First-principles data

SCAN+rVV10 gives Ca₂Ba₂Li₄Sb₃As in Cm, monoclinic (remark: doubtful: it includes the strain energy of another functional's geometry) an energy of formation of -1.08 eV per atom.
PBEsol+D3(BJ) gives Ga₃In₂P₃Sb₂ in R3m, rhombohedral an energy of formation of -0.09 eV per atom.
DFT (LDA) gives SnAgZr in F4̄3m, cubic (remark: doubtful: it includes the strain energy of another functional's geometry) an energy of formation of -0.12 eV per atom.
PET-OMAD-S (machine-learned potential) gives ordered Zn₀.₂₅Hg₀.₇₅Te in R3m, rhombohedral an energy of formation of -0.19 eV per atom.
DFT-HSE06 predicts that Li₅NCl₂ in R3̄m, rhombohedral (remark: doubtful: it includes the strain energy of another functional's geometry) has an energy of formation of -1.18 eV per atom.
DFT-HSE06 predicts that CuGdO₂ in P6₃/mmc, hexagonal has an energy of formation of -2.42 eV per atom.
DFT-PBEsol predicts that Al₅GaSb₃As₃ in P3m1, trigonal has an energy of formation of -0.21 eV per atom.
DFT (LDA) gives Al₃InSbAs₃ in Pm, monoclinic (remark: doubtful: it includes the strain energy of another functional's geometry) an energy of formation of -0.33 eV per atom.
DFT (LDA) gives V3CoIr2 in C2/m an energy of formation of -0.41 eV per atom.
DFT-r2SCAN gives PdTa₂ in I4/mcm, tetragonal an energy of formation of -0.09 eV per atom.
DFT-r2SCAN gives SrBaSe₂O₈ in R3̄, rhombohedral an energy of formation of -1.81 eV per atom.
DFT-HSE06 gives Cu₂AgNi in I4̄m2, tetragonal an energy of formation of 0.18 eV per atom.
DFT-HSE06 predicts that Cd₂Pb₂S₃Te in Pm, monoclinic has an energy of formation of -0.52 eV per atom.
vdW-DF predicts that Ca₄Li₂PNSe₂ in I4/mmm, tetragonal has an energy of formation of -1.40 eV per atom.
DFT-r2SCAN predicts that TlLiRbSb in R3m, rhombohedral has an energy of formation of -0.50 eV per atom.
DFT-PBEsol predicts that Pd₃Si₂ in P3̄m1, trigonal has an energy of formation of -0.54 eV per atom.